DFT results

NiO (space group Fm-3m) / SOGGA (remark: not the ground state; doubtful: the moment doesn't fit the electron count, so bands are partly filled on this k-mesh) / maximum spin magnetic moment on a single atom: 1.275 μ_B [lab value: ordered moment 1.77 μB (for Ni)]
CoAs2O6 (11-20) (space group P-31m), slab thickness = 9.6 Å / LDA (remark: not the ground state) / maximum spin magnetic moment on a single atom: 2.575 μ_B
AgCdGaSe3 (space group Cc) / HSE / formation enthalpy: -0.62 eV atom⁻¹
NiSnSb (0001) (space group R-3m), slab thickness = 14.1 Å / r²SCAN+rVV10 (remark: doubtful: it includes the strain energy of another functional's geometry) / surface energy σ: 0.60 J/m^2
Ag7Cu2 (100) (space group P-1), slab thickness = 4.8 Å / GGA-PBEsol / ⟨d_NN⟩: 2.626 Å / height difference between the highest and lowest nuclei in the film: 4.004 Å / minimum interatomic distance: 2.497 Å
Y2HfO5 (space group C2/c), niobium on the hafnium site (NbHf), on 1 of 4 sublattice sites / GGA-PBEsol / calculated widest gap in the density of states around E_F: 3.390 eV / calculated E_LUMO − E_HOMO: 0.321 eV
BaMgO2 (010) (space group Pnma), slab thickness = 5.2 Å / r²SCAN / valence band maximum below the vacuum level: 3.86 eV
Sr2CaAu (010) (space group Pnma), slab thickness = 10.3 Å / r²SCAN+SOC (remark: doubtful: it includes the strain energy of another functional's geometry) / surface energy σ: 0.44 J/m^2
ordered Hg0.5Mg0.5Se (space group I-42d) / GGA-PBEsol / bulk modulus K: 49 GPa
TiPd3 (space group I4/mmm), neutral palladium monovacancy (VPd) (site 1 of 2), Pd-rich environment, 32 atoms per supercell / r²SCAN+SOC (remark: doubtful: it includes the strain energy of another functional's geometry) / defect formation enthalpy ΔH_f: 1.70 eV
ZnTiO3 (110) (space group Cmc21), slab thickness = 11.8 Å / GGA-PBEsol / surface energy σ: 1.03 J/m^2
Zr2Br3ClI4 (space group P1) / PET-OMat-S+D3(BJ) (machine-learned potential) / cell volume per atom: 35.6 Å^3/atom
La2Ir3Ga (space group R-3m), neutral gallium monovacancy (VGa), 24-atom supercell, referenced to the pure elements / PET-OMAD-S (machine-learned potential) / defect formation enthalpy ΔH_f: 2.64 eV
MgGa12 (space group Im-3), neutral interstitial hydrogen atom (H_i), supercell size: 26 atoms / r²SCAN / DOS within ~0.4 eV of E_F: 0.350 states/eV per atom
anticotunnite Mg2Si (001), slab thickness = 8.0 Å / r²SCAN / DOS within ~0.2 eV of E_F: 0.143 states/eV per atom
Mg2C (110) (space group Fm-3m), slab thickness = 15.3 Å / PBEsol+D3(BJ) / calculated band gap E_g: 0.66 eV
MgCdSeTe (space group Cc) / HSE / calculated band gap E_g: 2.29 eV
Sc4RhAu2Ag (space group R-3m), (10-10) surface, 6.8 Å film / HSE (remark: doubtful: it includes the strain energy of another functional's geometry) / surface energy σ: 1.38 J/m^2
YbCeSe3 (space group Cmcm), (110) surface, 15.2 Å film / MS0 (remark: 4f levels left out) / conduction band minimum below the vacuum level: 4.94 eV
Cu2ZnSnS4 (space group I-4), silicon on the tin site (SiSn), on 1 of 5 sublattice sites / LDA (remark: doubtful: the result may have an error that comes from the set-up or the analysis) / calculated widest gap in the density of states around E_F: 0.355 eV
La4Cu2O (space group I4/mmm), sulfur on the oxygen site (SO), on 1 of 5 sublattice sites / r²SCAN+D4 / DOS within ~0.4 eV of E_F: 0.798 states/eV per atom
Ba2GeO2S2 (space group P21/m), (010) surface, 12.2 Å film / GGA-PBEsol / calculated min. direct gap: 3.021 eV
LiBi4Nb3O14 (space group C2/c), neutral bismuth monovacancy (VBi) (7-fold site), supercell size: 44 atoms / DD-r²SCANH / calculated widest gap in the density of states around E_F: 1.673 eV / calculated E_LUMO − E_HOMO: 1.673 eV / M_tot per cell: 1 μ_B / maximum spin magnetic moment on a single atom: 0.227 μ_B [lab value: undoped LiBi4Nb3O14 (C2/c): band gap 3.0 eV]
CdI2-type SiS2 (space group P-3m1), iron on the silicon site (FeSi), on 1 of 9 sublattice sites / optPBE-vdW / substitution energy E_sub: 0.54 eV
Cd2Zn6Se5STe2 (space group Cm) / Stillinger-Weber (force field) / shear sound speed (polycrystalline): 2.408 km/s / elastic Debye temperature θ_D: 273.8 K
Ta2VO6 (space group C2/m), neutral oxygen monovacancy (v_O) (next to 1 Ta), supercell size: 36 atoms / HSE / calculated widest gap in the density of states around E_F: 1.805 eV / calculated E_LUMO − E_HOMO: 1.805 eV / M_tot per cell: 12 μ_B / maximum spin magnetic moment on a single atom: 2.444 μ_B
ZrCu4Al (space group F-43m) / GGA-PBEsol / DOS within ~0.4 eV of E_F: 0.547 states/eV per atom / polycrystalline shear modulus in the Voigt-Reuss-Hill approximation: 49.25 GPa / VRH Young's modulus: 133.3 GPa / second-order elastic constant C11: 187.3 GPa / second-order elastic constant C12: 133.1 GPa / second-order elastic constant C44: 73.44 GPa
Ca2SiGeO6 (space group Fm-3m) / HISS (remark: doubtful) / hole eff. mass (directional harmonic avg.): 0.884 m0
LaY2PS2 (space group P1) / PET-MAD-S 1.6 (machine-learned potential) / polycrystalline shear modulus in the Voigt-Reuss-Hill approximation: 46.16 GPa / VRH Young's modulus: 115.6 GPa / ω_max(Γ) of the simulation cell: 297.6 1/cm / mixing energy relative to Y3PS2 and La3PS2 in the C2/m structure: 26.70 meV per atom / Poisson's ratio (Voigt–Reuss–Hill average): 0.252 / v_L (polycrystal): 5.336 km/s
D022 VAl3 (100), slab thickness = 7.5 Å / GGA-PBEsol / surface energy σ: 2.09 J/m^2
Li2VF6 (space group P42/mnm), zinc on the lithium site (Zn_Li), on 1 of 8 sublattice sites / GGA-PBEsol / calculated widest gap in the density of states around E_F: 2.913 eV / calculated E_LUMO − E_HOMO: 0.000 eV
CdZn4S2Te3 (space group Cm), (010) surface, 6.2 Å film / HISS (remark: doubtful: it includes the strain energy of another functional's geometry) / surface energy σ: 0.36 J/m^2